Formula  Space group  System  experiment  Method  Result
TiNbC2  R-3m, No. 166  -  -  r2SCAN meta-GGA  density 6.39 g/cm³; energy above competing phases 0 meV/atom; cohesive energy 7.43 eV/atom; states at Fermi level 0.30 per eV per atom
Ba5Pd2H3  C2/m, No. 12  -  -  r2SCAN meta-GGA  density 5.08 g/cm³; cohesive energy 2.99 eV/atom; states at Fermi level 0.546 per eV per atom
Re4Ga3Si5  P4mm, No. 99  -  -  r2SCAN meta-GGA  density 11.27 g/cm³; energy above competing phases 55 meV/atom; cohesive energy 5.46 eV/atom; states at Fermi level 0.20 per eV per atom
Li2Ac3Rh7  Cm, No. 8  -  -  r2SCAN meta-GGA  density 10.41 g/cm³; cohesive energy 4.76 eV/atom; states at Fermi level 0.66 per eV per atom
fcc strontium  -  spin polarisation off  Sr (Fm-3m): density = 2.54 g/cm³ (given as specific gravity), cohesive energy = 39.7 kcal/mol (heat of sublimation)  r2SCAN meta-GGA  density 2.56 g/cm³; cohesive energy 1.79 eV/atom; states at Fermi level 1.539 per eV per atom
La3Ni2B2N3  I4/mmm, No. 139  -  density = 6.942 g/cm³ (tetragonal, calculated from X-ray cell)  r2SCAN meta-GGA  density 7.06 g/cm³; energy above competing phases 14 meV/atom; cohesive energy 5.93 eV/atom; states at Fermi level 0.35 per eV per atom
RbMg(CO3)F  P-62m, No. 189  -  -  r2SCAN meta-GGA  density 3.40 g/cm³; energy above competing phases -12 meV/atom; cohesive energy 5.23 eV/atom
Li2Nb8Rh7Pt2  R-3m, No. 166  -  -  r²SCAN+rVV10  density 10.39 g/cm³; energy above competing phases 194 meV/atom; cohesive energy 6.13 eV/atom; states at Fermi level 0.90 per eV per atom
Pd3Tl  Pm-3m, No. 221  -  -  r²SCAN+rVV10  density 13.34 g/cm³; cohesive energy 4.15 eV/atom; states at Fermi level 0.85 per eV per atom
strontium tetraborate  Pmn21, No. 31  -  density = 4.01 g/cm³ (orthorhombic, single crystal)  r2SCAN meta-GGA  density 4.01 g/cm³; energy above competing phases -24 meV/atom; cohesive energy 6.69 eV/atom
CsCu2Cl3  Cmcm, No. 63  -  -  r²SCAN+rVV10  density 4.15 g/cm³; energy above competing phases 31 meV/atom; cohesive energy 3.37 eV/atom
Th2GeSi3  Imm2, No. 44  -  -  r²SCAN+rVV10  density 8.22 g/cm³; energy above competing phases 53 meV/atom; cohesive energy 5.84 eV/atom; states at Fermi level 0.68 per eV per atom
Ti3Cd2  P-3m1  -  -  r2SCAN meta-GGA  density 6.53 g/cm³; energy above competing phases 101 meV/atom; cohesive energy 3.22 eV/atom; states at Fermi level 0.67 per eV per atom
tetragonal barium carbodiimide  -  -  BaCN2 (orthorhombic, Pn21a or Pnma): density = 3.11 g/cm³ (single crystal, X-ray density, X-ray diffraction)  r2SCAN meta-GGA  density 4.51 g/cm³; energy above competing phases -438 meV/atom; cohesive energy 5.75 eV/atom
Na3Y8Ir9  P4/mmm, No. 123  -  -  r²SCAN+rVV10  density 9.97 g/cm³; energy above competing phases 134 meV/atom; cohesive energy 5.91 eV/atom; states at Fermi level 0.31 per eV per atom
YThP2  R-3m, No. 166  -  -  r2SCAN meta-GGA  density 6.60 g/cm³; energy above competing phases 6 meV/atom; cohesive energy 6.02 eV/atom; states at Fermi level 0.35 per eV per atom